{"compound": "antiparallel bilayer of GaS in AbbA CbbC stacking", "system": "site letters run upward through the stack, cations lowercase and anions uppercase", "method": "DFT-LDA", "remark": "not checked against measurements", "theoretical bandgap [eV]": 1.97}